compound	symmetry	case	method	remark	result
Bi2Ge2Te5	R3m, #160	electrons in the conduction band	r²SCAN+SOC	The undoped crystal's own electrons and holes change the coefficient by 10 μV/K or more up to 10²⁰ per cm³ at 300 K, up to 10²⁰ at 600 K and up to 10²¹ at 900 K, and the second set's often at heavier doping and lower temperature too. Those values, of which some even have their sign reversed, hang on the overlap, and on giving electrons and holes the same relaxation time. r2SCAN can close a real gap. HSE06 gives these bands no gap	S at carrier concentration 1e+18 cm⁻³ and T = 900 K -27 μV/K; S at carrier concentration 1e+19 cm⁻³ and T = 900 K -30 μV/K; S at carrier concentration 1e+20 cm⁻³ and T = 900 K -60 μV/K; S at carrier concentration 1e+21 cm⁻³ and T = 900 K -99 μV/K
MgY2Te4	C2/m, #12	-	r²SCAN+SOC	The undoped crystal's own electrons and holes change the coefficient by 10 μV/K or more up to 10¹⁸ per cm³ at 900 K, and the second set's often at heavier doping and lower temperature too. Those values hang on the gap, and on giving electrons and holes the same relaxation time. r2SCAN usually makes a gap too narrow. HSE06 gives these bands a gap of 1.25 eV	intrinsic σ/τ at 600 K 0.00042 ×10¹⁸ per Ω m s; intrinsic σ/τ at 900 K 0.022 ×10¹⁸ per Ω m s